{"compound": "RuCp2 adsorbed on bare TaC(100)", "system": "coverage 0.78 per nm², intact", "method": "vdW-DF2", "remark": "partly dissociated, with a bond stretched by over 18%", "shortest adsorbate–surface Ru–Ta distance [Å]": 2.81}